According to r2SCAN+rVV10, ZnEt2 adsorbed on a free monolayer of MoS2 (0.72 intact molecules per nm²) has a minimum nonbonded Zn(ads)···S(surf) distance of 3.56 Å.